DFT results

tetragonal MgLi<sub>2</sub>SiSe<sub>4</sub> (I-42m) by r2SCAN → ΔE<sub>f</sub> -1.12 eV/atom
triclinic CaZrSiGeO<sub>7</sub> (P1) by WC → calculated energy band gap 4.52 eV
La3CuAl3Si2 (P31m), neutral Cu interstitial, 27-atom cell by PBEsol → DOS within ~0.4 eV of E<sub>F</sub> 0.425 states/eV per atom
thortveitite-type In2Ge2O7 (C2/m), Mn substituting for Ge, 1 in 6 by PBEsol → net spin magnetic moment per cell 3 μ_B, largest local spin magnetic moment μ<sub>spin</sub> 2.285 μ_B
(010)-oriented monoclinic Hf<sub>2</sub>Mo<sub>3</sub>Ge<sub>4</sub> surface (P2<sub>1</sub>/c), 10.2 Å slab by HISS → workfunction 3.78 eV
tetragonal RhPtPd<sub>6</sub> (P4/mmm) by HSE06 → DOS within ~0.4 eV of E<sub>F</sub> 1.150 states/eV per atom
Ag2CdI4 (I-42m) by GFN1-xTB (tight binding) → atomic volume 37.9 Å^3/atom
Pd3Zn2O8 (C2/m) by PBEsol → transverse sound velocity v<sub>t</sub> of the polycrystalline aggregate 2.056 km s⁻¹, elastic Debye temperature θ<sub>D</sub> 310.3 K